Computed values

With HSE06, we obtain for triclinic C₁₁H₁₁NO₄ (P1̄, No. 2) a calculated least direct gap of 3.01 eV and a calculated band gap with spin-orbit coupling of 2.99 eV.

With r²SCAN+rVV10, we obtain for triclinic C₁₂H₉BrCl₃NO (P1̄, No. 2) a calculated least direct gap of 3.60 eV.